Simulation summary

1. HgTe [Cmce]: r2SCAN+rVV10 (remark: the crystal is unstable) energy released on O2 uptake 3.18 eV per molecule
2. CsCuTe4 [Pnnm]: r2SCAN+rVV10 (remark: the crystal is unstable) energy released on O2 uptake 3.65 eV per molecule
3. orthorhombic Ba2ZnP2 [Ibam]: r2SCAN energy released on O2 uptake 8.53 eV per molecule, relative mass taken up as O2 in the first step 15.9 %
4. AgReN2 [P63/mmc]: r2SCAN energy released on O2 uptake 4.74 eV per molecule, relative mass taken up as O2 in the first step 9.9 %
5. trigonal BaCd2P2 [P-3m1]: r2SCAN energy released on O2 uptake 7.78 eV per molecule, relative mass taken up as O2 in the first step 10.1 %
6. hexagonal KCuTe [P63/mmc]: r2SCAN+rVV10 energy released on O2 uptake 4.21 eV per molecule, relative mass taken up as O2 in the first step 6.9 %
7. orthorhombic BaCaTc2O6 [Pmc21], species: O2: r2SCAN energy released on O2 uptake 2.89 eV per molecule, relative mass taken up as O2 in the first step 3.4 %
8. trigonal CsTl2Bi3Te6 [P-3m1]: r2SCAN+rVV10 energy released on O2 uptake 3.80 eV per molecule, relative mass taken up as O2 in the first step 0.8 %